GGA-PBEsol run on cubic zirconium dioxide (remark: doubtful) finished: avg. NN distance r_NN = 2.191 Å, cell parameter a = 5.061 Å, mean distance between the zirconium site and the 8 closest atoms = 2.191 Å [experiment: a = 5.07 Å (fluorite)]